{"compound": "rhombohedral ZrTaSi2", "space_group": "R-3m", "method": "DFT-r2SCAN", "(ρλ)_avg over directions [10⁻¹⁶ Ω m²]": 13.49, "basal-plane ρλ [10⁻¹⁶ Ω m²]": 13.50, "ρλ product along [001] [10⁻¹⁶ Ω m²]": 13.46, "Poisson's ratio (Voigt–Reuss–Hill average)": 0.301, "aggregate compressional wave velocity VP [km/s]": 5.466, "transverse elastic wave velocity in the polycrystal [km/s]": 2.915}
{"compound": "rhombohedral WMoGe", "space_group": "R3m", "method": "DFT-r2SCAN", "(ρλ)_avg over directions [10⁻¹⁶ Ω m²]": 14.44, "basal-plane ρλ [10⁻¹⁶ Ω m²]": 13.60, "ρλ product along [001] [10⁻¹⁶ Ω m²]": 16.46, "Poisson's ratio (Voigt–Reuss–Hill average)": 0.388, "aggregate compressional wave velocity VP [km/s]": 4.614, "transverse elastic wave velocity in the polycrystal [km/s]": 1.971}
{"compound": "trigonal AuCuIn2", "space_group": "P-3m1", "method": "DFT-PBEsol", "(ρλ)_avg over directions [10⁻¹⁶ Ω m²]": 8.449, "basal-plane ρλ [10⁻¹⁶ Ω m²]": 8.393, "ρλ product along [001] [10⁻¹⁶ Ω m²]": 8.564, "Poisson's ratio (Voigt–Reuss–Hill average)": 0.403}
{"compound": "trigonal SbAuPdSn", "space_group": "P3m1", "method": "DFT-r2SCAN", "(ρλ)_avg over directions [10⁻¹⁶ Ω m²]": 12.00, "basal-plane ρλ [10⁻¹⁶ Ω m²]": 10.66, "ρλ product along [001] [10⁻¹⁶ Ω m²]": 16.02, "Poisson's ratio (Voigt–Reuss–Hill average)": 0.367, "aggregate compressional wave velocity VP [km/s]": 3.652, "transverse elastic wave velocity in the polycrystal [km/s]": 1.672}
{"compound": "TaRhCo2", "space_group": "P4/mmm", "method": "DFT-PBEsol", "(ρλ)_avg over directions [10⁻¹⁶ Ω m²]": 9.757, "basal-plane ρλ [10⁻¹⁶ Ω m²]": 10.01, "ρλ product along [001] [10⁻¹⁶ Ω m²]": 9.296, "Poisson's ratio (Voigt–Reuss–Hill average)": 0.266, "aggregate compressional wave velocity VP [km/s]": 6.028, "transverse elastic wave velocity in the polycrystal [km/s]": 3.404}
{"compound": "hexagonal AuAg2Sn", "space_group": "P-6m2", "method": "DFT-PBEsol", "(ρλ)_avg over directions [10⁻¹⁶ Ω m²]": 9.355, "basal-plane ρλ [10⁻¹⁶ Ω m²]": 8.385, "ρλ product along [001] [10⁻¹⁶ Ω m²]": 12.18, "Poisson's ratio (Voigt–Reuss–Hill average)": 0.432, "aggregate compressional wave velocity VP [km/s]": 3.173, "transverse elastic wave velocity in the polycrystal [km/s]": 1.095}
{"compound": "Cu2RhPt", "space_group": "I4/mmm", "method": "DFT-PBEsol", "(ρλ)_avg over directions [10⁻¹⁶ Ω m²]": 5.777, "basal-plane ρλ [10⁻¹⁶ Ω m²]": 5.332, "ρλ product along [001] [10⁻¹⁶ Ω m²]": 6.934, "Poisson's ratio (Voigt–Reuss–Hill average)": 0.366, "aggregate compressional wave velocity VP [km/s]": 4.773, "transverse elastic wave velocity in the polycrystal [km/s]": 2.193}
{"compound": "tetragonal RuIrGeV", "space_group": "P4mm", "method": "DFT-PBEsol", "(ρλ)_avg over directions [10⁻¹⁶ Ω m²]": 7.375, "basal-plane ρλ [10⁻¹⁶ Ω m²]": 7.346, "ρλ product along [001] [10⁻¹⁶ Ω m²]": 7.434, "Poisson's ratio (Voigt–Reuss–Hill average)": 0.350, "aggregate compressional wave velocity VP [km/s]": 5.419, "transverse elastic wave velocity in the polycrystal [km/s]": 2.602}
{"compound": "tetragonal CoRuAl2", "space_group": "P4/mmm", "system": "1 + 1 superlattice", "method": "DFT-PBEsol", "(ρλ)_avg over directions [10⁻¹⁶ Ω m²]": 9.775, "basal-plane ρλ [10⁻¹⁶ Ω m²]": 9.436, "ρλ product along [001] [10⁻¹⁶ Ω m²]": 10.53, "Poisson's ratio (Voigt–Reuss–Hill average)": 0.258, "aggregate compressional wave velocity VP [km/s]": 7.054, "transverse elastic wave velocity in the polycrystal [km/s]": 4.031}
{"compound": "tetragonal RuCuAl2", "space_group": "P4/mmm", "method": "DFT-PBEsol", "(ρλ)_avg over directions [10⁻¹⁶ Ω m²]": 12.03, "basal-plane ρλ [10⁻¹⁶ Ω m²]": 11.98, "ρλ product along [001] [10⁻¹⁶ Ω m²]": 12.13, "Poisson's ratio (Voigt–Reuss–Hill average)": 0.274, "aggregate compressional wave velocity VP [km/s]": 6.493, "transverse elastic wave velocity in the polycrystal [km/s]": 3.622}
{"compound": "tetragonal Ru3Ag", "space_group": "P4/mmm", "method": "DFT-r2SCAN", "(ρλ)_avg over directions [10⁻¹⁶ Ω m²]": 5.124, "basal-plane ρλ [10⁻¹⁶ Ω m²]": 4.149, "ρλ product along [001] [10⁻¹⁶ Ω m²]": 9.669, "Poisson's ratio (Voigt–Reuss–Hill average)": 0.300, "aggregate compressional wave velocity VP [km/s]": 5.622, "transverse elastic wave velocity in the polycrystal [km/s]": 3.004}
{"compound": "trigonal RuIrAgCu", "space_group": "P3m1", "method": "DFT-r2SCAN", "(ρλ)_avg over directions [10⁻¹⁶ Ω m²]": 7.303, "basal-plane ρλ [10⁻¹⁶ Ω m²]": 5.894, "ρλ product along [001] [10⁻¹⁶ Ω m²]": 14.00, "Poisson's ratio (Voigt–Reuss–Hill average)": 0.323, "aggregate compressional wave velocity VP [km/s]": 4.823, "transverse elastic wave velocity in the polycrystal [km/s]": 2.466}
{"compound": "rhombohedral VWCS", "space_group": "R3m", "method": "DFT-PBEsol", "(ρλ)_avg over directions [10⁻¹⁶ Ω m²]": 7.402, "basal-plane ρλ [10⁻¹⁶ Ω m²]": 7.610, "ρλ product along [001] [10⁻¹⁶ Ω m²]": 7.018, "Poisson's ratio (Voigt–Reuss–Hill average)": 0.318, "aggregate compressional wave velocity VP [km/s]": 5.865, "transverse elastic wave velocity in the polycrystal [km/s]": 3.030}
{"compound": "AgAuSn2", "space_group": "P-3m1", "method": "DFT-PBEsol", "(ρλ)_avg over directions [10⁻¹⁶ Ω m²]": 10.90, "basal-plane ρλ [10⁻¹⁶ Ω m²]": 9.740, "ρλ product along [001] [10⁻¹⁶ Ω m²]": 14.29, "Poisson's ratio (Voigt–Reuss–Hill average)": 0.375, "aggregate compressional wave velocity VP [km/s]": 3.303, "transverse elastic wave velocity in the polycrystal [km/s]": 1.478}
{"compound": "CuAl", "space_group": "Pmmn", "method": "DFT-r2SCAN", "remark": "doubtful", "(ρλ)_avg over directions [10⁻¹⁶ Ω m²]": 11.71}
{"compound": "hexagonal W2CSi", "space_group": "P-6m2", "method": "DFT-r2SCAN", "(ρλ)_avg over directions [10⁻¹⁶ Ω m²]": 15.68, "basal-plane ρλ [10⁻¹⁶ Ω m²]": 20.51, "ρλ product along [001] [10⁻¹⁶ Ω m²]": 10.65, "Poisson's ratio (Voigt–Reuss–Hill average)": 0.245, "aggregate compressional wave velocity VP [km/s]": 6.342, "transverse elastic wave velocity in the polycrystal [km/s]": 3.684}
{"compound": "HfTiGe2", "space_group": "P4/mmm", "method": "DFT-PBEsol", "(ρλ)_avg over directions [10⁻¹⁶ Ω m²]": 33.58, "basal-plane ρλ [10⁻¹⁶ Ω m²]": 33.56, "ρλ product along [001] [10⁻¹⁶ Ω m²]": 33.60, "Poisson's ratio (Voigt–Reuss–Hill average)": 0.349}
{"compound": "hexagonal SrCdGe", "space_group": "P-6m2", "method": "DFT-PBEsol", "(ρλ)_avg over directions [10⁻¹⁶ Ω m²]": 26.55, "basal-plane ρλ [10⁻¹⁶ Ω m²]": 26.95, "ρλ product along [001] [10⁻¹⁶ Ω m²]": 25.80, "Poisson's ratio (Voigt–Reuss–Hill average)": 0.244, "aggregate compressional wave velocity VP [km/s]": 3.758, "transverse elastic wave velocity in the polycrystal [km/s]": 2.186}
{"compound": "trigonal HfMoSi", "space_group": "P3m1", "method": "DFT-PBEsol", "(ρλ)_avg over directions [10⁻¹⁶ Ω m²]": 13.60, "basal-plane ρλ [10⁻¹⁶ Ω m²]": 10.99, "ρλ product along [001] [10⁻¹⁶ Ω m²]": 25.96, "Poisson's ratio (Voigt–Reuss–Hill average)": 0.370, "aggregate compressional wave velocity VP [km/s]": 4.720, "transverse elastic wave velocity in the polycrystal [km/s]": 2.147}
{"compound": "PtAgCu2", "space_group": "I-4m2", "method": "DFT-PBEsol", "(ρλ)_avg over directions [10⁻¹⁶ Ω m²]": 9.418, "basal-plane ρλ [10⁻¹⁶ Ω m²]": 9.542, "ρλ product along [001] [10⁻¹⁶ Ω m²]": 9.181, "Poisson's ratio (Voigt–Reuss–Hill average)": 0.402}
{"compound": "tetragonal Ti2MoRu", "space_group": "P4/mmm", "method": "DFT-r2SCAN", "(ρλ)_avg over directions [10⁻¹⁶ Ω m²]": 6.943, "basal-plane ρλ [10⁻¹⁶ Ω m²]": 6.334, "ρλ product along [001] [10⁻¹⁶ Ω m²]": 8.594, "Poisson's ratio (Voigt–Reuss–Hill average)": 0.327, "aggregate compressional wave velocity VP [km/s]": 6.198, "transverse elastic wave velocity in the polycrystal [km/s]": 3.145}
{"compound": "tetragonal NiCuAl2", "space_group": "P4/mmm", "system": "on the lattice of PtCuAl2", "method": "DFT-PBEsol", "(ρλ)_avg over directions [10⁻¹⁶ Ω m²]": 10.42, "basal-plane ρλ [10⁻¹⁶ Ω m²]": 10.77, "ρλ product along [001] [10⁻¹⁶ Ω m²]": 9.781}
{"compound": "TiCuAl4", "space_group": "I4/mmm", "method": "DFT-PBEsol", "(ρλ)_avg over directions [10⁻¹⁶ Ω m²]": 10.77, "basal-plane ρλ [10⁻¹⁶ Ω m²]": 13.87, "ρλ product along [001] [10⁻¹⁶ Ω m²]": 7.439, "Poisson's ratio (Voigt–Reuss–Hill average)": 0.273}
{"compound": "tetragonal WIr2Ag", "space_group": "P4/mmm", "method": "DFT-PBEsol", "(ρλ)_avg over directions [10⁻¹⁶ Ω m²]": 6.173, "basal-plane ρλ [10⁻¹⁶ Ω m²]": 5.437, "ρλ product along [001] [10⁻¹⁶ Ω m²]": 8.464, "Poisson's ratio (Voigt–Reuss–Hill average)": 0.310, "aggregate compressional wave velocity VP [km/s]": 4.625, "transverse elastic wave velocity in the polycrystal [km/s]": 2.428}